{"formula": "SiF2CH3* on Si-terminated C54-TiSi2(111)", "xc": "r²SCAN+rVV10//rev-vdW-DF2", "remark": "the same calculation in rev-vdW-DF2 missed its lab check", "formation energy relative to CH4(g), SiH4(g), HF(g) and H2(g) [eV]": -2.93}
{"formula": "gaseous IrHF4", "xc": "PBE0-D3(BJ)", "remark": "spin-orbit coupling is treated only roughly; a ground state's spin is unsure", "interatomic distance between the central iridium atom and the hydrogen atom of the ligand [Å]": 1.532, "shortest Ir-F bond in the coordination sphere of the central atom [Å]": 1.824, "longest Ir-F bond length, centre to ligand [Å]": 1.886, "q_IAO of the central Ir [e]": 1.80, "Q_Bader of the central Ir [e]": 2.02}